Crystal	Space group	System	Theory	Remark	D(E) averaged from about 0.4 eV below to about 0.4 eV above E_F [states/eV per atom]
4Hb-TaSe2	P63/mmc	In substituting for Ta (site 1 of 2), 1 in 16	HISS	doubtful: the cells may differ in a second way, such as a distortion that only some of them made, so their differences needn't come from the stated change	0.352
Nb₅Te₄	I4/m, #87	Na-on-Nb substitution (12-fold site), 1 in 15	HSE06	-	0.504